Calculated properties

compound, symmetry, case, theory, remark, result
Zn3CdS3Se, R3m, +3% shear strain between [0001] and [11-20], PBEsol, without LO-TO splitting, highest phonon wavenumber at q = 0 (without LO–TO splitting) 335 1/cm
Y4SeS5, Cm, -, LDA, -, hole effective mass (harmonic mean over directions) 0.598 m_e
Hg6S5Se, Pmm2, -, PBEsol+U, -, mean atomic volume 26.1 Å³ per atom
ZrHfS3Se, Pm, +2% uniaxial strain along [001], HSE06+D3, without LO-TO splitting, highest phonon wavenumber at q = 0 (without LO–TO splitting) 322 1/cm